At the r2SCAN level, an In atom (bonded to 6 O; 3.40 Å from the defect) at an O vacancy holding one H (charge +1; as H on metal; the missing O was bonded to 2 In and 1 Ga; nearest metals In at 1.9 Å, Ga at 2.0 Å, In at 2.5 Å, In at 3.4 Å and In at 3.4 Å) in amorphous In-Ga oxide (In:Ga = 2:1) (remark: not checked against measurements; a learned potential made the glass; without the cell's charged background, about 0.2 eV higher per unit of positive charge; with the core hole its sign may differ) shows an initial-state In 1s core-level binding energy shift relative to the In average in the defect-free film of -0.36 eV and an In 1s binding energy shift in the initial-state approximation, relative to the same atom without the defect of -0.13 eV.
According to binary-encounter-Bethe (BEB) theory on G0W0 levels//ωB97X-D3(BJ), gaseous SiEtCl (name: chloro(ethyl)silicon) (remark: not checked against measurements) has an electron energy E_max at peak ionization cross section of 66 eV.
At the PBE0-D3(BJ)/SMD//B3LYP-D4 with 12 explicit outer waters level, the formation of [Pd(C₂H₇NO)₂]²⁺ from [Pd(C₂H₇NO)(H₂O)₂]²⁺ and C₂H₇NO with release of 2 H₂O in aqueous solution (ligand, in any protonation state: ethanolamine) (remark: the same calculation in ωB97M-V/SMD missed its lab check; the method's mean absolute error on like measurements is 3.3 log units) shows a binding constant expressed as log10 K at 25 °C of 11.7.
According to HSE06 on r²SCAN geometries, an O atom (bonded to 1 Ga and 3 Zn; 3.82 Å from the defect) at an O vacancy (charge +2; the missing O was bonded to 1 Ga and 3 Zn; nearest metals Zn at 2.3 Å, Zn at 2.4 Å, Zn at 2.7 Å, Ga at 3.0 Å and Ga at 3.5 Å) in a-Ga-Zn-O (cation ratio Ga:Zn = 1:2) (remark: such values missed their lab check; a learned potential made the glass) has a ¹⁷O quadrupolar coupling constant C_Q of -2.19 MHz.
At the optB88-vdW//rev-vdW-DF2 level, the elementary step SiH₃N(CH₃)₂* ⟶ N(CH₃)₂* + SiH₃* on NbSi₂(101̄2) (Si termination) precovered with 7.8 CH₃/nm² (1.53 nm² cell) (remark: the same calculation in rev-vdW-DF2 missed its lab check on clean surfaces' barriers; the saddle has no imaginary mode on a rigid slab; the surface itself rearranges; the layer rearranges into a higher form than its reference, and a lower one may exist; may include a further rebuilding of the surface) shows a TS energy vs. gas-phase reactant of 1.14 eV.
At the PBEsol ΔSCF on r²SCAN+rVV10 geometries level, a C atom (in C4H13N2Si; bonded to 3 H and N; one of 4 alike) of the adsorbed product of the step SiH(NMe2)3 → SiH(NMe2)2* + NMe2* on bare wurtzite ZnO(10-10) (coverage 0.75 per nm²) (remark: its lab check passed, but had no case like this; the product may have lower forms) shows a C 1s core ionization energy (relative to the vacuum level of the surface with no adsorbate, calibrated using one experimental peak) of 291.69 eV.
According to a mean-field microkinetic model on r²SCAN+rVV10//rev-vdW-DF2 (worse than guessing on published processes), thermal ALD of Ru on Ru(101̄1) using RuCp2/O₃/H₂ cycles (doses: 10 Pa for 2 s then 100 Pa for 10 s then 100 Pa for 10 s, with 5 s purges) (remark: this model missed its lab check; the model has no sink for the precursor's carbon, so any that stays limits growth; the window has gaps) has a bottom of the ALD process temperature window, scan of 50–400 °C of 200 °C.
According to r²SCAN on HSE06 geometries, the Y-W pair (Y_Hf–W_Hf) in m-hafnium oxide (charge -1, spin 1, about C1 symmetry, nucleus: Hf with 7 O at 2.04 to 2.24 Å, 3.4 Å from the atom with the most spin) has a site spin magnetisation (Voronoi-cell integration) of 0.008 electrons.
At the RPBE on r²SCAN geometries level, Sn solute in vanadium nitride (VN) (space group P6̄m2) (rich limits set by the pure elements or spontaneous vacancies, ignoring other compounds) (remark: not checked against measurements) shows an equilibrium interstitial diffusion activation energy Q in the V-rich limit, measured from its lowest-energy site of 10.48 eV and an equilibrium interstitial diffusion activation energy Q in the N-rich limit, measured from its lowest-energy site of 12.42 eV.
According to rev-vdW-DF2, Co(iPr-amd)2 adsorbed on Si-terminated CoSi2(111) precovered with 6.1 Co per nm² (1.49 nm² cell, iPr-amd: N,N'-diisopropylacetamidinate) (remark: this method missed its lab check on clean surfaces; the program warned about an electronic state; it binds differently on the clean surface) has a ΔE_ads relative to the clean surface (positive = weaker adsorption) of -1.24 eV.
According to r2SCAN, Sn substituting for Ru at the Σ5 (310)[001] symmetric tilt grain boundary in CsCl-type RuAl (substituting for Ru 0.6 Å from the boundary plane, one solute atom per 0.84 nm²) (remark: not checked against measurements) has a segregation energy from substitutional solution in the RuAl bulk (negative when the solute is bound) of 0.31 eV.
At the ωB97M-V/SMD//B3LYP-D4 level, cleavage of the In-O bond of an In(OH)₂(H₂O)-OSn(OH)₃ model cluster (oxide of In, Ga, Zn or Sn, e.g. IGZO, ITO) by the anion OH⁻ in water (3 further explicit waters, etchant at 1 mol/L, hydrolysis) (remark: this method missed its lab check; includes the metal's uptake of water; the metal may hold too few waters; forms with a further bridge, which can be much lower, were left out) shows an electronic energy of the transition state relative to the separated reactants (In-O breaks and H transfer) of -174.4 kJ/mol.
At the HSE06 level, the Mg-Ge pair (Mg_Al–Ge_Al) in sapphire (alumina) (charge +1, spin 1/2, about C1 symmetry, nucleus: O with 3 Al at 1.85 to 2.22 Å and 1 Mg at 2.01 Å, with the most spin) (remark: HSE06, which gave the structure, may spread the hole too far) shows an isotropic hyperfine interaction with the oxygen-17 nucleus of -40.2 MHz, an anisotropic ¹⁷O hyperfine coupling constant b (A∥ = a + 2b) of -107 MHz, a ¹⁷O C_Q of -12.6 MHz, a nuclear quadrupole coupling asymmetry η of 0.12, a site spin magnetisation (Voronoi-cell integration) of 0.680 electrons and an atomic s spin population ρ_s (PAW sphere) of 0.010 electrons.
According to harmonic transition-state theory on optB88-vdW//rev-vdW-DF2, the splitting of Ni(CH₂CHCH₂)(CH₂CHCH)* into Ni(CH₂CHCH₂)* and CH₂CHCH* on the NiAl(100) surface with aluminum as the outermost layer (remark: the same calculation in rev-vdW-DF2 missed its lab check on barriers) has a log10 of the rate constant of the forward reaction in s⁻¹ at 200 °C of 7.8, a log10 of the rate constant of the forward reaction in s⁻¹ at 300 °C of 8.8, a log10 of the rate constant of the forward reaction in s⁻¹ at 400 °C of 9.5 and a log10 of the site-normalized backward rate constant in s⁻¹ at unit coverages, 300 °C of 5.1.
At the HSE06 level, a C dangling bond (backed by three C, a C on a Si site of the top layer) with added S near the interface of SiO2 on the polar faces of 4H-SiC (model 4) (1.1 Å into the 4H-SiC from interface 1, the Si face, (0001), of 4H-SiC against SiO2) (remark: one site in one model; its depth differs with its charge; this method missed its lab check) shows an isotropic 33S hyperfine parameter at the most spin-polarized atom in charge state +1 of 13.8 MHz.
At the r2SCAN level, ruthenium monosilicide (RuSi) (space group Pm3̄m) (under a constant hydrostatic tension of 2 GPa, in tension along [111], other stresses relaxed, stress and strain counted from the hydrostatic state) (remark: past the first instability in r2SCAN) shows a tensile Cauchy stress σ at a strain of 22.5% of 20.3 GPa, a tensile Cauchy stress σ at a strain of 25% of 20.3 GPa, a tensile Cauchy stress σ at a strain of 27.5% of 20.1 GPa, a tensile Cauchy stress σ at a strain of 30% of 19.9 GPa and a tensile Cauchy stress σ at a strain of 32.5% of 19.7 GPa.
At the ωB97M(2) with measured sublimation enthalpies and rev-vdW-DF2's formation energy of the solid level, the reaction 13 Al(CH3CH(CH2)CH3)3(g) + 2 IrF6(g) → Ir2Al9(s) + 4 AlF3(g) + 39 CH3C(CH2)CH3(g) + 39/2 H2(g) (remark: the same calculation in ωB97M-V missed its lab check) shows a reaction enthalpy at 298 K of -8.39 eV.
At the optB88-vdW//rev-vdW-DF2 level, the reaction RhCp(CO)2* + O* → Rh(CO)2* + cyclo[CH(O)CHCHCHCH]* on Rh(211) (remark: the same calculation in rev-vdW-DF2 missed its lab check; a bond is so stretched that an adsorbate may be little more than its pieces; the barrier may be far too high, as the path may not begin at the reactant's lowest pose) shows a barrier height from the separately adsorbed reactants of 1.78 eV.
According to rev-vdW-DF2, an ordered monolayer of C6H6O (R-OH → RO* + H*, R = phenyl, H* on a surface anion) on bare AlN(101̄0) surface (4.32 molecules per nm², 2 per cell) (remark: this kind of calculation missed its lab check) has a film thickness from the topmost atom of the uncoated substrate to the topmost atom of the monolayer, ignoring hydrogen of 5.0 Å.
According to HSE06+D3(BJ), an interstitial H defect in the near-interface region of an amorphous HfO₂/monolayer WS₂ stack (0.4 Å into the monolayer WS2 from interface 1, bonded to 1 O at charge +1, bonded to 1 Hf at charge -1) (remark: one site in one model; one charge is only metastable; this method missed its lab check; includes rebonding) has a Franck–Condon level for the 0 → +1 charge change, measured up from the VBM of monolayer WS₂ of 0.79 eV, an E(q = +1, geometry of q = 0) − E(q = +1, relaxed geometry) of 3.18 eV and a mass-weighted displacement ΔQ between charge states +1 and 0 of 5.3 amu^½ Å.
According to r2SCAN, La on Ti's site in TiSi2 (space group Cmcm) has a QTAIM atomic charge q(La) of 0.94 e, a La magnetic moment of 0 μB, a V_rel of 25.5 Å3, a closest La-Si contact of 2.73 Å and a closest La-Ti contact of 3.33 Å.
According to r²SCAN on HSE06 geometries, Si on N's site next to Ti on Si's site in beta-Si3N4 (space group P63/m) (charge +3, spin 1, on the N site with 3 Si at a mean 1.74 Å, about Cs symmetry, nucleus: Si with 4 N at 1.72 to 1.80 Å, 3.67 Å from the atom with the most spin, mean of 2 alike) (remark: the isotropic part lacks core polarization) has a ²⁹Si isotropic hyperfine coupling constant of -3.30 MHz and an A_dip(²⁹Si) (A∥ = A_iso + 2A_dip) of -0.44 MHz.
According to HSE06 on r²SCAN+rVV10 geometries, polar orthorhombic (Pca21) HfO₂ with Gd on 6.25% of the cation sites and compensating vacancies on 1.56% of the O sites ((001) film at 0% biaxial strain, one quasi-random Hf30Gd2O63 cell, uniform polarization reversal with the polar and spacer layers swapping roles) (remark: 4f levels left out) has a calculated band gap (at the transition state) of 4.9 eV.
According to r²SCAN-D4/SMD//B3LYP-D4 with no outer waters, the aqueous conversion of [Mn(C2H5O7P2)(H2O)4]⁻ (octahedral, sextet, ligand bound by 2 phosphoryl O, protonated at alcohol O and phosphoryl O) to [Mn(C2H5O7P2)(H2O)2]⁻ (square pyramidal, sextet, ligand bound by 3 phosphoryl O, protonated at alcohol O and phosphoryl O) (balanced by liquid water; ligand, in any protonation state: 1-hydroxyethane-1,1-diphosphonate) (remark: not checked against measurements) has a change in standard Gibbs free energy at 25 °C of 18.2 kJ/mol.